H12Mg3Rh2 (R3m) by r2SCAN -> volume per atom 8.4 Å^3/atom
CO3SZn2 (P2) by r²SCAN+rVV10 -> volume per atom 12.1 Å^3/atom